DFT results

At the r²SCAN+rVV10 level, the reaction Si-O + H2 → Si-H + H-O of one molecule with one Si-O bond in vitreous Hf2Si2O5N2 (at one 1.61 Å bond picked for a low transition state, with the attacked Si bonded to 3 O and 1 N, and the leaving O to 1 Si and 1 Hf at an angle of 97° to the bond) (remark: a learned potential made the glass; other bonds change too; the attacked bond doesn't fully break) shows a ZPE-corrected minus uncorrected reaction energy (both measured from the free gas and the empty glass) of 0.25 eV.

According to r²SCAN+rVV10, the reaction B-N + HBr → B-Br + H-N of one molecule with one B-N bond in amorphous SiBCN with 8 at.% H (Si28B24N54C8H10 model) (at one 1.45 Å bond picked for a low transition state, with the attacked B bonded to 3 N, and the leaving N to 1 H and 2 B at angles of 104° and 118° to the bond) (remark: the glass is a bond-switching model; this glass's gap and easiest reactions may be those of defects; the molecule splits at another bond first; the attacked bond doesn't fully break) has a ZPE-corrected minus uncorrected reaction energy (both measured from the free gas and the empty glass) of 0.19 eV.

At the r²SCAN+rVV10 level, the reaction In-O + HBr → In-Br + H-O of one molecule with one In-O bond in vitreous In2O3 (at one 2.07 Å bond picked for a low transition state and for a low product, with the attacked In bonded to 5 O, and the leaving O to 3 In at angles of 93° and 115° to the bond) (remark: a learned potential made the glass; other bonds change too; the molecule splits at another bond first; the attacked bond doesn't fully break) shows a ZPE-corrected minus uncorrected reaction energy (both measured from the free gas and the empty glass) of 0.12 eV.

At the r²SCAN+rVV10 level, the etch step (*Si)Si(OH)3 + HF(g) → *SiH + SiF(OH)3(g) (HF breaking the last Si-Si back bond; once the site has reacted with 2 H2O) on Si(110), with one H on each top Si atom (1.25 nm² cell) (remark: may include the relief of strain in an etched pit) shows a ΔE_ZPE (separated reactants → separated products) of 0.00 eV.

According to r²SCAN+rVV10, the etch step (*GeF)(*Si)2SiF + F(g) → (*GeF)(*Si)SiF2 + *Si• (F• breaking the Si-Si back bond) on Si0.5Ge0.5(100)-(2×1) slab with every dimer atom bonded to a single F (at a site where one Si atom starts bonded to F at 1.59, Si at 2.35, Si at 2.36, Ge at 2.47 Å, 1.22 nm² cell) (remark: its electronic state is in doubt; one random arrangement of the alloy) has a change in zero-point energy from the separated reactants to the product of 0.06 eV.